DFT results

Compound	Space group	Functional	Result
NaTh2S6	Pmm2	r2SCAN+rVV10	ħω_p (minimum over directions) 0.01 eV; ωp (maximum over directions) 4.67 eV; r.m.s. velocity on the Fermi surface 11.78 10⁵ m/s; product of bulk resistivity and electron mean free path 80.3 10⁻¹⁶ Ω m²; resistivity–mean free path product along the most favorable axis 26.8 10⁻¹⁶ Ω m²; majority-minus-minority spin polarisation of the current 0.0 %
Ca3Pt2AuAs3	P-6m2	PBEsol	ħω_p (minimum over directions) 1.03 eV; ωp (maximum over directions) 5.03 eV; r.m.s. velocity on the Fermi surface 5.05 10⁵ m/s; product of bulk resistivity and electron mean free path 19.0 10⁻¹⁶ Ω m²; resistivity–mean free path product along the most favorable axis 13.6 10⁻¹⁶ Ω m²; ρλ figure of merit along the least favorable axis 87.3 10⁻¹⁶ Ω m²
BaRh2B2	I4/mmm	r²SCAN	ħω_p (minimum over directions) 2.39 eV; ωp (maximum over directions) 3.43 eV; r.m.s. velocity on the Fermi surface 5.39 10⁵ m/s; product of bulk resistivity and electron mean free path 28.6 10⁻¹⁶ Ω m²; resistivity–mean free path product along the most favorable axis 24.2 10⁻¹⁶ Ω m²; ρλ figure of merit along the least favorable axis 45.2 10⁻¹⁶ Ω m²
Lu3Ru3SiAs2	P-62m	r²SCAN	ħω_p (minimum over directions) 0.89 eV; ωp (maximum over directions) 6.29 eV; r.m.s. velocity on the Fermi surface 6.51 10⁵ m/s; product of bulk resistivity and electron mean free path 24.0 10⁻¹⁶ Ω m²; resistivity–mean free path product along the most favorable axis 8.5 10⁻¹⁶ Ω m²; ρλ figure of merit along the least favorable axis 253.4 10⁻¹⁶ Ω m²